Computed values

## monoclinic ZrMo<sub>3</sub>C<sub>2</sub>N<sub>2</sub> (C2/m, no. 12), neutral Mo-on-N antisite (Mo<sub>N</sub>), 32-atom supercell
r2SCAN+rVV10 results
density of states within about 0.4 eV of the Fermi energy: 0.316 states/eV per atom

## orthorhombic Sr<sub>2</sub>Zn<sub>4</sub>In<sub>3</sub>Ge (C222, no. 21), Hg substituting for Zn (Hg<sub>Zn</sub>) (site 2 of 3), 1/12 substitution
v2-sregTM results
density of states within about 0.4 eV of the Fermi energy: 0.363 states/eV per atom

## trigonal Hf<sub>2</sub>ZrS<sub>4</sub>Te<sub>2</sub> (P3m1, no. 156)
SOGGA results
density of states within about 0.4 eV of the Fermi energy: 0.242 states/eV per atom

## rock-salt thorium monocarbide, B substituting for C (B<sub>C</sub>), 1/16 substitution
r²SCAN results
density of states within about 0.4 eV of the Fermi energy: 0.457 states/eV per atom

## Ca3Au8Si3 (P-1), neutral Si vacancy (5-fold site), 28-atom cell
PBEsol results
density of states within about 0.4 eV of the Fermi energy: 0.347 states/eV per atom

## AuIn8Bi2 (C2/m)
r²SCAN results
density of states within about 0.4 eV of the Fermi energy: 0.379 states/eV per atom

## orthorhombic Nb<sub>13</sub>W<sub>3</sub> (Amm2, no. 38), neutral W monovacancy (V<sub>W</sub>) (next to 7 Nb and 1 W), 32-atom supercell
HSE06 results
density of states within about 0.4 eV of the Fermi energy: 0.942 states/eV per atom

## tetragonal Ni<sub>9</sub>Ge<sub>2</sub>As (P4/mmm, no. 123), Bi substituting for Ge (Bi<sub>Ge</sub>), 1/8 substitution
PBEsol results
remark: doubtful: the average over energy may be far from the value at the Fermi level itself, and can even change the other way
density of states within about 0.4 eV of the Fermi energy: 0.671 states/eV per atom

## monoclinic Ta<sub>2</sub>Mo<sub>6</sub>Se<sub>15</sub>Cl (Cm, no. 8)
rVV10 results
density of states within about 0.4 eV of the Fermi energy: 0.436 states/eV per atom

## tetragonal SrCa<sub>2</sub>Zn<sub>2</sub> (P4/mbm, no. 127), Cd substituting for Ca (Cd<sub>Ca</sub>), 6.25% Cd substitution
r²SCAN results
density of states within about 0.4 eV of the Fermi energy: 0.707 states/eV per atom

## orthorhombic Ti<sub>2</sub>As (Pnma, no. 62)
PBEsol results
density of states within about 0.4 eV of the Fermi energy: 0.832 states/eV per atom

## orthorhombic ordered Nb<sub>3</sub>Al<sub>0.5</sub>Ga<sub>0.5</sub>C (Amm2, no. 38)
r²SCAN results
density of states within about 0.4 eV of the Fermi energy: 0.424 states/eV per atom
energy relative to the composition-weighted average of Nb<sub>3</sub>GaC and Nb<sub>3</sub>AlC in their Cmcm forms: -0.195 meV atom⁻¹

## orthorhombic In<sub>4</sub>GaAlSb<sub>6</sub> (Pmm2, no. 25)
HSE06 results
remark: doubtful
density of states within about 0.4 eV of the Fermi energy: 0.399 states/eV per atom

## RhPd2Cu5 (I4/mmm), neutral Rh-on-Pd antisite, 32-atom cell
HSE12s results
density of states within about 0.4 eV of the Fermi energy: 0.399 states/eV per atom

## hexagonal Cu<sub>6</sub>ZnGa (P-6m2, no. 187), neutral H interstitial (H<sub>i</sub>), 24-atom supercell
r²SCAN results
density of states within about 0.4 eV of the Fermi energy: 0.273 states/eV per atom

## rhombohedral SnGe<sub>5</sub>Si<sub>8</sub> (R3m, no. 160)
HSE06 results
density of states within about 0.4 eV of the Fermi energy: 0.049 states/eV per atom

## tetragonal CsMnAs (P4/nmm, no. 129), Li substituting for Mn (Li<sub>Mn</sub>), 1/8 substitution
LDA results
remark: doubtful: the cell's symmetry or starting geometry may have kept it from a lower structure
density of states within about 0.4 eV of the Fermi energy: 0.588 states/eV per atom
spin polarisation of the electronic states near the Fermi level: 10.77 %
total magnetization of the cell: 3.601 μ_B

## monoclinic Y<sub>3</sub>Fe<sub>2</sub>Ge<sub>7</sub> (P2/m, no. 10), neutral Fe self-interstitial (Fe<sub>i</sub>), 24-atom supercell
LDA results
density of states within about 0.4 eV of the Fermi energy: 0.618 states/eV per atom
spin polarisation of the electronic states near the Fermi level: -2.92 %
total magnetization of the cell: 3.002 μ_B
largest on-site spin moment: 1.211 μ_B

## trigonal HfZrCS (P-3m1, no. 164), neutral S-on-C antisite (S<sub>C</sub>) (next to 6 Zr), 32-atom supercell
r2SCAN+D3(BJ)+SOC results
density of states within about 0.4 eV of the Fermi energy: 0.259 states/eV per atom

## Ba2FeTaO6 (P4/mmm), neutral Fe-on-Ba antisite, 30-atom cell
HSE06 results
remark: not the ground state
density of states within about 0.4 eV of the Fermi energy: 0.001 states/eV per atom
total magnetization of the cell: 19 μ_B
largest on-site spin moment: 4.186 μ_B

## tetragonal Co<sub>5</sub>Ni<sub>4</sub> (I4/mmm, no. 139), neutral Co monovacancy (V<sub>Co</sub>) (next to 6 Co and 6 Ni), 27-atom supercell
PBEsol results
density of states within about 0.4 eV of the Fermi energy: 1.141 states/eV per atom
spin polarisation of the electronic states near the Fermi level: -61.05 %
total magnetization of the cell: 30.44 μ_B
largest on-site spin moment: 1.772 μ_B

## triclinic AuAsTe (P-1, no. 2), neutral H interstitial (H<sub>i</sub>), 30-atom supercell
PBEsol results
density of states within about 0.4 eV of the Fermi energy: 0.336 states/eV per atom

## Ca3Pd2As4 (C2/m), neutral Ca-on-Pd antisite, 36-atom cell
rev-vdW-DF2 results
density of states within about 0.4 eV of the Fermi energy: 0.281 states/eV per atom

## monoclinic Au<sub>5</sub>Ag<sub>4</sub>In<sub>3</sub> (Cm, no. 8), neutral In monovacancy (V<sub>In</sub>) (next to 3 Ag, 5 Au and 4 In), 36-atom supercell
BLYP results
density of states within about 0.4 eV of the Fermi energy: 0.275 states/eV per atom